DFT results

According to DFT (r2SCAN), substitutional bismuth on the tin site in S1 Se1 Sn1 (I4_1md, tetragonal) (1 out of 8) has a lattice constant a of 7.593 Å, a lattice constant c of 10.78 Å, a mean distance from the doped site to its 6 nearest neighbours of 2.806 Å and a change in volume per atom of 1.772 %.